At the r2SCAN molecular dynamics level, one impact of a neutral 15 eV Ar atom on bare GaN(10-10) (incident along the normal, aimed at a point 0.1 Å from the middle of the widest gap between the top atoms, on a line that passes 1.64 Å from N at the top and 1.73 Å from Ga 0.3 Å below the top, slab at 0 K, at the moment of the greatest force on the projectile) (remark: one trajectory, not a mean) shows a force on the projectile of 15.9 eV/Å, a distance from the projectile to the nearest Ga atom of 1.80 Å, a depth of the projectile (below the host's highest atom, negative above it) of -0.34 Å and a kinetic energy of the projectile of 2.98 eV.

According to r2SCAN+rVV10, a short-circuited Pt(111)/Hf0.5Zr0.5O2(111)/Pt(111) capacitor with the film in the ferroelectric Pca2_1 phase (6 cation planes thick, ordered alloy, fcc Pt strained to fit the film, abrupt single-domain model, polarization counted from cubic fluorite, with 1 O added for each outermost cation at its top interface, polarized toward the top interface, at the interface that the polarization points away from) (remark: not checked against measurements; an electrode reconstructed) has an areal density of contacts from the film's O to the electrode's Pt of 6.6 per nm², a shortest length of contacts from the film's O to the electrode's Pt of 1.99 Å, a mean length of contacts from the film's O to the electrode's Pt of 2.07 Å, an areal density of contacts from the film's Hf to the electrode's Pt of 13.3 per nm², a shortest length of contacts from the film's Hf to the electrode's Pt of 3.07 Å and a mean length of contacts from the film's Hf to the electrode's Pt of 3.44 Å.